Simulation summary

r2SCAN+SOC run on Sn2GaAs (I-42d) finished: N(E) within ~0.4 eV of EF = 0.050 states/eV per atom